Relaxed structures from a DFT study of the ligand transfer O* + Hacac → O-H* + acac*, which hands acac to a top Cu atom (originally bonded to 3 O) on bare CuO(111)

They can include metastable forms and reference structures, such as a clean host or a free molecule. Learned potentials proposed many of the starting structures, and made any amorphous part.

A slab (C5Cu64H8O66), relaxed in r2SCAN+rVV10 with the first 32 atoms held:
143
Lattice="11.4928 0 0 -4.6043 12.0532 0 0 0 27.5" pbc="T T F"
O -0.957 4.084 6
O 1.908 4.104 6.036
O 4.789 4.084 6
O 7.654 4.104 6.036
O -3.258 10.11 6.002
O -0.391 10.13 6.024
O 2.489 10.11 6.002
O 5.355 10.13 6.024
Cu 0.477 5.282 6.406
Cu 3.379 5.284 6.414
Cu 6.224 5.282 6.406
Cu 9.125 5.284 6.414
Cu -1.823 11.306 6.404
Cu 1.077 11.31 6.412
Cu 3.924 11.306 6.404
Cu 6.823 11.31 6.412
Cu 1.653 2.388 6.542
Cu 4.533 2.367 6.522
Cu 7.399 2.388 6.542
Cu 10.28 2.367 6.522
Cu -0.644 8.418 6.542
Cu 2.236 8.392 6.523
Cu 5.103 8.418 6.542
Cu 7.982 8.392 6.523
O 1.373 0.529 6.86
O 4.236 0.52 6.859
O 7.12 0.529 6.86
O 9.982 0.52 6.859
O 1.934 6.548 6.859
O 7.68 6.548 6.859
O -0.93 6.558 6.861
O 4.816 6.558 6.861
O 4.577 2.582 8.44
O 10.323 2.582 8.441
O 2.292 8.607 8.44
O 8.038 8.607 8.441
O 1.68 2.556 8.468
O 7.427 2.56 8.467
O -0.606 8.583 8.467
O 5.14 8.585 8.465
Cu 1.398 0.707 8.829
Cu 4.268 0.743 8.812
Cu 7.144 0.713 8.825
Cu 10.018 0.745 8.815
Cu -0.891 6.743 8.831
Cu 4.86 6.74 8.827
Cu 1.982 6.772 8.816
Cu 7.735 6.776 8.82
Cu 0.268 3.785 8.892
Cu 3.116 3.765 8.87
Cu 6.014 3.787 8.891
Cu 8.863 3.768 8.87
Cu -2.02 9.804 8.905
Cu 0.829 9.788 8.875
Cu 3.727 9.81 8.893
Cu 6.576 9.787 8.878
O -1.19 4.946 9.362
O 4.555 4.945 9.361
O 1.702 4.966 9.358
O 7.449 4.971 9.356
O -3.48 10.959 9.38
O -0.587 10.984 9.366
O 2.266 10.967 9.363
O 5.161 10.991 9.36
O 4.287 1.005 10.747
O 7.183 1.025 10.749
O 1.438 1.026 10.751
O 10.039 0.999 10.759
O 2.034 7.026 10.757
O 4.938 7.048 10.751
O 7.795 7.029 10.763
O -0.816 7.053 10.756
Cu -0.022 2.184 11.216
Cu 2.873 2.205 11.239
Cu 5.72 2.184 11.212
Cu 8.621 2.201 11.236
Cu 3.475 8.204 11.216
Cu 1.737 5.223 11.299
Cu 7.483 5.219 11.294
Cu -1.134 5.253 11.284
Cu 4.609 5.255 11.284
Cu -2.267 8.214 11.273
Cu 0.62 8.23 11.259
Cu 6.384 8.226 11.261
Cu -0.55 11.245 11.301
Cu 5.201 11.241 11.302
Cu -3.421 11.276 11.3
Cu 2.325 11.277 11.287
O 4.308 3.41 11.649
O 10.055 3.407 11.643
O 2.067 9.43 11.649
O 1.411 3.388 11.681
O 7.157 3.382 11.669
O -0.825 9.415 11.745
O 4.913 9.404 11.674
O 7.807 9.438 11.716
O -0.478 11.538 13.219
O -1.114 5.418 13.252
O 4.618 5.443 13.252
O 7.502 5.421 13.253
O 1.767 5.454 13.258
O -3.375 11.498 13.252
O 2.369 11.463 13.257
O 5.253 11.463 13.265
Cu 1.477 3.617 13.598
Cu 4.361 3.595 13.575
Cu 7.228 3.585 13.591
Cu 10.102 3.57 13.571
Cu -3.664 9.625 13.637
Cu 2.076 9.606 13.571
Cu 4.934 9.617 13.591
Cu -0.179 0.709 13.68
Cu 2.669 0.723 13.702
Cu 5.572 0.718 13.68
Cu 8.413 0.678 13.703
Cu -2.533 6.685 13.667
Cu 0.31 6.709 13.685
Cu 3.215 6.72 13.71
Cu 6.059 6.695 13.682
Cu -0.74 9.671 13.661
O 7.522 7.85 14.011
O -1.117 7.884 14.044
O 4.144 1.893 14.135
O 9.876 1.856 14.102
O 1.783 7.895 14.08
O 4.659 7.907 14.129
O 1.242 1.908 14.157
O 7.011 1.875 14.156
H -2.191 9.653 15.744
O -0.655 10.056 15.703
O -3.158 9.957 15.812
H 6.301 11.42 15.865
H 1.428 11.414 16.088
C -0.689 11.211 16.232
H 5.153 0.903 16.34
C -3.125 11.2 16.293
C -1.932 11.841 16.516
H 0.18 0.812 16.578
C -4.455 11.777 16.589
C 0.587 11.894 16.589
H 2.659 0.792 16.913
H 6.709 11.434 17.575
H 0.738 11.811 17.671

A slab (C5Cu64H8O66), relaxed in r2SCAN+rVV10 with the first 32 atoms held:
143
Lattice="11.4928 0 0 -4.6043 12.0532 0 0 0 27.5" pbc="T T F"
O -0.957 4.084 6
O 1.908 4.104 6.036
O 4.789 4.084 6
O 7.654 4.104 6.036
O -3.258 10.11 6.002
O -0.391 10.13 6.024
O 2.489 10.11 6.002
O 5.355 10.13 6.024
Cu 0.477 5.282 6.406
Cu 3.379 5.284 6.414
Cu 6.224 5.282 6.406
Cu 9.125 5.284 6.414
Cu -1.823 11.306 6.404
Cu 1.077 11.31 6.412
Cu 3.924 11.306 6.404
Cu 6.823 11.31 6.412
Cu 1.653 2.388 6.542
Cu 4.533 2.367 6.522
Cu 7.399 2.388 6.542
Cu 10.28 2.367 6.522
Cu -0.644 8.418 6.542
Cu 2.236 8.392 6.523
Cu 5.103 8.418 6.542
Cu 7.982 8.392 6.523
O 1.373 0.529 6.86
O 4.236 0.52 6.859
O 7.12 0.529 6.86
O 9.982 0.52 6.859
O 1.934 6.548 6.859
O 7.68 6.548 6.859
O -0.93 6.558 6.861
O 4.816 6.558 6.861
O 4.577 2.577 8.443
O 10.325 2.583 8.441
O 2.285 8.609 8.441
O 8.035 8.613 8.438
O 1.68 2.558 8.468
O 7.428 2.555 8.468
O -0.612 8.588 8.466
O 5.136 8.587 8.464
Cu 1.402 0.711 8.828
Cu 4.271 0.738 8.82
Cu 7.142 0.705 8.829
Cu 10.017 0.745 8.812
Cu -0.888 6.748 8.831
Cu 4.852 6.743 8.824
Cu 1.976 6.778 8.819
Cu 7.732 6.779 8.811
Cu 0.27 3.788 8.888
Cu 3.118 3.765 8.869
Cu 6.015 3.784 8.889
Cu 8.863 3.768 8.864
Cu -2.024 9.81 8.905
Cu 0.822 9.785 8.889
Cu 3.721 9.807 8.899
Cu 6.571 9.792 8.871
O 7.449 4.972 9.344
O 4.557 4.945 9.357
O -1.189 4.95 9.354
O 1.705 4.971 9.352
O -3.485 10.967 9.372
O -0.591 10.983 9.385
O 2.262 10.957 9.383
O 5.155 10.99 9.356
O 7.187 1.02 10.749
O 4.917 7.056 10.746
O 1.45 1.02 10.753
O 4.299 0.998 10.76
O 10.044 0.995 10.754
O 2.023 7.035 10.762
O 7.788 7.033 10.75
O -0.811 7.058 10.757
Cu -0.015 2.177 11.208
Cu 2.886 2.201 11.238
Cu 5.729 2.184 11.214
Cu 8.625 2.201 11.225
Cu 3.456 8.214 11.238
Cu 6.367 8.226 11.238
Cu 1.739 5.219 11.289
Cu 7.479 5.23 11.28
Cu -1.14 5.251 11.272
Cu 4.611 5.26 11.279
Cu -2.266 8.213 11.253
Cu 0.622 8.242 11.298
Cu -0.548 11.242 11.329
Cu 5.204 11.239 11.296
Cu -3.417 11.275 11.297
Cu 2.321 11.271 11.304
O 4.318 3.416 11.641
O 10.062 3.401 11.627
O 1.419 3.38 11.662
O 7.165 3.394 11.652
O 2.067 9.439 11.743
O 4.907 9.405 11.677
O 7.8 9.432 11.661
O -0.843 9.417 11.765
O -1.144 5.4 13.237
O 1.765 5.417 13.248
O 4.628 5.457 13.247
O 7.485 5.467 13.237
O -3.367 11.454 13.27
O -0.483 11.515 13.264
O 2.377 11.505 13.251
O 5.262 11.462 13.255
Cu 8.426 0.706 13.649
Cu 1.479 3.578 13.582
Cu 4.359 3.605 13.564
Cu 7.229 3.631 13.57
Cu 10.109 3.551 13.556
Cu 0.299 6.66 13.624
Cu 4.932 9.624 13.593
Cu 7.817 9.602 13.581
Cu -0.171 0.67 13.718
Cu 2.671 0.696 13.701
Cu 5.571 0.741 13.686
Cu -2.548 6.689 13.679
Cu 3.211 6.709 13.683
Cu 6.051 6.735 13.705
Cu 2.105 9.644 13.689
Cu -0.792 9.655 13.691
O 1.748 7.845 13.99
O -1.11 7.853 14.021
O 9.896 1.846 14.106
O 1.252 1.87 14.141
O 4.125 1.898 14.086
O 7.025 1.92 14.098
O 7.535 7.89 14.096
O 4.63 7.925 14.161
O -0.316 9.98 15.769
H 0.298 11.447 15.956
H 8.052 0.848 16.135
C 0.688 9.287 16.115
C 2.005 9.87 16.075
H -0.38 7.469 16.218
C 2.129 11.244 16.25
O 1.088 12.039 16.167
H 2.862 9.244 16.292
H 4.261 11.311 16.329
H 1.374 7.316 16.597
C 3.399 11.917 16.606
C 0.484 7.933 16.692
H 8.025 0.019 17.689
H 0.26 8.072 17.756

A slab (C5Cu64H8O66), relaxed in r2SCAN+rVV10 with the first 32 atoms held:
143
Lattice="11.4928 0 0 -4.6043 12.0532 0 0 0 27.5" pbc="T T F"
O -0.957 4.084 6
O 1.908 4.104 6.036
O 4.789 4.084 6
O 7.654 4.104 6.036
O -3.258 10.11 6.002
O -0.391 10.13 6.024
O 2.489 10.11 6.002
O 5.355 10.13 6.024
Cu 0.477 5.282 6.406
Cu 3.379 5.284 6.414
Cu 6.224 5.282 6.406
Cu 9.125 5.284 6.414
Cu -1.823 11.306 6.404
Cu 1.077 11.31 6.412
Cu 3.924 11.306 6.404
Cu 6.823 11.31 6.412
Cu 1.653 2.388 6.542
Cu 4.533 2.367 6.522
Cu 7.399 2.388 6.542
Cu 10.28 2.367 6.522
Cu -0.644 8.418 6.542
Cu 2.236 8.392 6.523
Cu 5.103 8.418 6.542
Cu 7.982 8.392 6.523
O 1.373 0.529 6.86
O 4.236 0.52 6.859
O 7.12 0.529 6.86
O 9.982 0.52 6.859
O 1.934 6.548 6.859
O 7.68 6.548 6.859
O -0.93 6.558 6.861
O 4.816 6.558 6.861
O 4.581 2.586 8.44
O 10.326 2.576 8.442
O 2.292 8.603 8.442
O 8.042 8.604 8.442
O 1.686 2.556 8.467
O 7.427 2.562 8.466
O -0.604 8.584 8.466
O 5.143 8.581 8.466
Cu 1.405 0.706 8.827
Cu 4.273 0.747 8.814
Cu 7.148 0.716 8.819
Cu 10.023 0.738 8.817
Cu -0.894 6.741 8.827
Cu 4.862 6.738 8.831
Cu 1.981 6.768 8.818
Cu 7.733 6.775 8.827
Cu 0.272 3.781 8.891
Cu 3.12 3.766 8.874
Cu 6.016 3.79 8.896
Cu 8.865 3.765 8.868
Cu -2.017 9.804 8.908
Cu 0.829 9.79 8.869
Cu 3.729 9.807 8.888
Cu 6.578 9.782 8.882
O 2.269 10.968 9.346
O -1.188 4.941 9.353
O 4.557 4.945 9.374
O 1.704 4.963 9.365
O 7.453 4.97 9.362
O -3.479 10.957 9.378
O -0.583 10.991 9.364
O 5.162 10.984 9.365
O 1.456 1.028 10.744
O 7.193 1.024 10.741
O -0.827 7.046 10.747
O 4.302 1.01 10.752
O 10.056 0.988 10.76
O 2.032 7.021 10.764
O 7.786 7.029 10.774
O 4.938 7.051 10.757
Cu -0.004 2.178 11.213
Cu 2.888 2.21 11.244
Cu 5.734 2.186 11.216
Cu 8.634 2.191 11.23
Cu 0.606 8.227 11.237
Cu 3.474 8.202 11.209
Cu -1.128 5.239 11.271
Cu 1.753 5.22 11.309
Cu 7.486 5.215 11.303
Cu 4.616 5.262 11.3
Cu -2.278 8.217 11.276
Cu 6.381 8.228 11.284
Cu 5.211 11.233 11.308
Cu -3.423 11.275 11.292
Cu -0.534 11.251 11.307
Cu 2.329 11.276 11.267
O 10.069 3.39 11.637
O 2.057 9.422 11.617
O 1.424 3.388 11.696
O 4.325 3.416 11.662
O 7.175 3.374 11.674
O -0.826 9.426 11.703
O 4.903 9.4 11.695
O 7.793 9.443 11.748
O -1.096 5.372 13.234
O -3.356 11.532 13.217
O -0.47 11.513 13.242
O 2.406 11.462 13.241
O 7.501 5.407 13.269
O 1.813 5.468 13.278
O 4.632 5.458 13.273
O 5.276 11.462 13.27
Cu 2.165 9.617 13.52
Cu 10.116 3.536 13.564
Cu 1.516 3.625 13.611
Cu 4.388 3.598 13.586
Cu 7.234 3.567 13.601
Cu 0.343 6.669 13.65
Cu -0.839 9.636 13.635
Cu 4.972 9.619 13.612
Cu -0.157 0.702 13.7
Cu 2.696 0.731 13.665
Cu 5.585 0.691 13.713
Cu 8.435 0.672 13.703
Cu -2.527 6.64 13.65
Cu 6.086 6.708 13.71
Cu -3.545 9.644 13.681
Cu 3.245 6.732 13.787
O -1.097 7.811 13.874
O 7.566 7.849 14.029
O 9.893 1.837 14.124
O 4.165 1.888 14.12
O 1.273 1.912 14.15
O 7.03 1.852 14.165
O 1.796 7.937 14.238
O 4.694 7.919 14.187
H 1.068 8.724 15.282
O -2.254 10.016 15.268
O 0.259 9.322 15.605
H 2.389 10.975 16.012
H 1.418 0.603 16.15
C -2.029 10.875 16.164
C 0.395 10.374 16.379
H -4.11 11.185 16.496
C -0.719 11.121 16.679
C -3.167 11.696 16.684
C 1.76 10.701 16.87
H 2.218 9.826 17.337
H -0.598 11.959 17.351
H 1.752 11.535 17.567
H -3.055 11.911 17.746
